{"formula": "PdB", "sg": "I41/amd", "xc": "DFT-PBEsol", "electronic DOS in a window of about ±0.2 eV centered on the Fermi energy [states/eV per atom]": 0.575}
{"formula": "rock-salt GaTe", "sg": "Fm-3m", "case": "+0.75% uniaxial strain along [001]", "xc": "vdW-DF-cx", "electronic DOS in a window of about ±0.2 eV centered on the Fermi energy [states/eV per atom]": 0.420, "⟨vF⟩ [10⁵ m/s]": 10.89, "strain energy [meV atom⁻¹]": 0.315, "uniaxial stress (tension positive) [GPa]": 0.416}
{"formula": "Fe5Al3", "sg": "No. 65", "case": "uniaxial strain ε = -1.5% along [001]", "xc": "hybrid DFT (HSE06)", "remark": "doubtful: the cells may be in different spin or electronic states, so their differences needn't come from the stated change", "electronic DOS in a window of about ±0.2 eV centered on the Fermi energy [states/eV per atom]": 0.302, "spin polarization near the Fermi level [%]": -10.11, "largest single-site spin moment (m_max) [μB]": 2.927}
{"formula": "B8 aluminum arsenide", "case": "-1% biaxial strain parallel to (0001)", "xc": "hybrid DFT (HSE06)", "electronic DOS in a window of about ±0.2 eV centered on the Fermi energy [states/eV per atom]": 0.157, "⟨vF⟩ [10⁵ m/s]": 7.005, "strain energy [meV atom⁻¹]": 1.908, "mean in-plane stress σ∥ (positive = tensile) [GPa]": -1.748}